Simulation summary

With GGA-PBE, we obtain for MnSbS2Cl (Pnma) a formation energy per atom of -0.59 eV atom⁻¹.

Calculations on TiFeCo$_4$Si$_2$ (P4/mmm, tetragonal) with r2SCAN meta-GGA yield a maximum on-site magnetic moment of 3.10 Bohr magnetons, a magnetisation μ$_{0M}$ of 1.03 T, an abs((N_↑ − N_↓)/(N_↑ + N_↓)) at E$_F$ of 100 % and an E(lowest non-FM order) − E(FM) of 13 meV per magnetic atom.

With r2SCAN+U, we obtain for LiNiO$_2$ (P2/c, monoclinic) a mean atomic volume of 8.4 Å3/atom.

With r2SCAN+rVV10, we obtain for UO$_2$F (P2$_1$/m, monoclinic) a formation energy per atom of -3.62 eV atom⁻¹.

Calculations on Ba$_2$NbN$_3$ (Cmc2$_1$, orthorhombic) with r2SCAN meta-GGA yield a mean atomic volume of 21.1 Å3/atom.

Calculations on Ba2SiS4 (Pnma) with DD-RSH-CAM with spin-orbit coupling yield a theoretical E$_g$ of 4.99 eV.

With HSE06 hybrid DFT, we obtain for Tl$_2$BiInO$_4$ (P2/c, monoclinic) a theoretical smallest valence-to-conduction band separation at the same k-point of 1.00 eV.

Calculations on SeO$_2$ (Ibam, orthorhombic) with r2SCAN+rVV10 yield a density of 3.93 g/cc, an energy relative to competing phases of 21 meV/atom, a cohesive energy (E$_{coh}$) of 3.53 eV atom⁻¹ and a N(E$_F$) of 0.00 per eV per atom. When SeO2 (selenolite, tetragonal, P42/mbc) is measured, the density is 4.161 g/cm³ (299 K, X-ray diffraction).

Calculations on Rb4CrAsP2 (I4/m) with r2SCAN+rVV10 yield a mean atomic volume of 31.2 Å3/atom.

With HSE06 hybrid DFT, we obtain for Zr$_3$ON$_2$S$_2$ (R$\bar{3}$m, rhombohedral) a theoretical smallest valence-to-conduction band separation at the same k-point of 2.79 eV.

With r2SCAN meta-GGA, we obtain for LiHfAs$_2$ (R$\bar{3}$m, rhombohedral) (no spin) an elastic shear modulus of 18 GPa and a Young's modulus of 48 GPa.

With r2SCAN meta-GGA, we obtain for KBeSb (P$\bar{6}$m2, hexagonal) a density of 3.39 g/cc, an energy relative to competing phases of 28 meV/atom and a cohesive energy (E$_{coh}$) of 2.76 eV atom⁻¹.

With r2SCAN meta-GGA, we obtain for alpha-AgSbS2 (C2/c) a net magnetization of 0.00 μB/atom.

With HSE06 hybrid DFT, we obtain for LiAl(SO4)2 (P-4) a mean atomic volume of 15.3 Å3/atom.

With r2SCAN meta-GGA, we obtain for Y$_2$Nb$_3$Si$_4$ (P2$_1$/c, monoclinic) a density of 5.82 g/cc, an energy relative to competing phases of -67 meV/atom, a cohesive energy (E$_{coh}$) of 6.00 eV atom⁻¹ and a N(E$_F$) of 0.47 per eV per atom.

Calculations on NiMo$_2$O$_6$ (P4$_2$/mnm, tetragonal) (double counting: following, kelvin: 600) with PBEsol+DMFT at 600 K yield a magnetic-ion share of the DOS at whichever edge of that gap has the smaller share of 5 %.

Calculations on LiBeBO$_3$ (Cc, monoclinic) with AFQMC on cohesion (with the RPA's size correction) yield an atomisation energy per atom calculated with AFQMC of 6.01 eV atom⁻¹ and a relative correlation contribution to the cohesive energy of 27 %.

With r2SCAN+rVV10, we obtain for MgIn$_2$F$_4$ (I4/mmm, tetragonal) a formation energy per atom of -2.62 eV atom⁻¹.

Calculations on LiLuMgAu (F$\bar{4}$3m, cubic) with r2SCAN meta-GGA yield a density of 8.61 g/cc, an energy relative to competing phases of 31 meV/atom, a cohesive energy (E$_{coh}$) of 3.26 eV atom⁻¹ and a N(E$_F$) of 0.82 per eV per atom.

With r2SCAN meta-GGA, we obtain for NaZn$_2$InSe$_4$ (I$\bar{4}$2m, tetragonal) a mean atomic volume of 26.2 Å3/atom.

Calculations on BaPtSi (P2$_1$3, cubic) with r2SCAN+rVV10 yield a theoretical E$_g$ of 0.00 eV.

Calculations on CsAlTe$_2$ (C2/c, monoclinic) with r2SCAN+rVV10 yield a density of 4.31 g/cc, an energy relative to competing phases of -94 meV/atom and a cohesive energy (E$_{coh}$) of 3.38 eV atom⁻¹.

Calculations on Li$_7$CuGe$_2$ (R$\bar{3}$m, rhombohedral) with GGA-PBE yield a density of 2.91 g/cc, an energy relative to competing phases of 12 meV/atom, a cohesive energy (E$_{coh}$) of 2.52 eV atom⁻¹ and a N(E$_F$) of 0.36 per eV per atom.

With PBEsol+DMFT at 600 K with no U on the anions, we obtain for La$_3$CoO$_6$ (Cmc2$_1$, orthorhombic) (double counting: following, kelvin: 600) a proportion of states on the magnetic ions at the poorer edge of the DMFT band gap, defined as 0 if the gap is absent or set by a broad band of 56 %.

Calculations on V$_2$O$_3$ (P$\bar{1}$, triclinic) with r2SCAN+U yield a formation energy per atom of -2.49 eV atom⁻¹. As measured, V2O3 (R-3c) has a formation enthalpy of -1210 kJ/mol (298 K).

Calculations on ordered Rb$_{0.25}$Li$_{0.75}$F (I$\bar{4}$2m, tetragonal) with r2SCANh yield a mean atomic volume of 12.7 Å3/atom.

With r2SCAN+U, we obtain for Co$_3$NbO$_6$ (R3, rhombohedral) a maximum on-site magnetic moment of 2.56 Bohr magnetons, a magnetisation μ$_{0M}$ of 0.00 T and an E(lowest non-FM order) − E(FM) of -9 meV per magnetic atom.

With DD-r2SCANH with spin-orbit coupling, we obtain for RbIO$_3$ (R3m, rhombohedral) a smallest vertical gap relative to the band gap E$_g$, both from DD-r2SCANH of 0.00 eV.

With DD-r2SCANH with spin-orbit coupling, we obtain for Sr$_3$Lu$_2$O$_6$ (R$\bar{3}$c, rhombohedral) a smallest vertical gap relative to the band gap E$_g$, both from DD-r2SCANH of 0.00 eV.

Calculations on FeV$_2$SbO$_8$ (Immm, orthorhombic) with r2SCANh yield an electronic band gap (r2SCANh hybrid meta-GGA) of 1.98 eV and a minimum direct gap minus fundamental gap from r2SCANh of 0.00 eV.

Calculations on Mn2O3(OH) (C2/m) with r2SCAN+U yield an E(lowest non-FM order) − E(FM) of -17.9 meV per magnetic atom.

Calculations on Li$_2$CuNiO$_4$ (I$\bar{4}$m2, tetragonal) with r2SCAN meta-GGA yield a formation energy per atom of -1.38 eV atom⁻¹.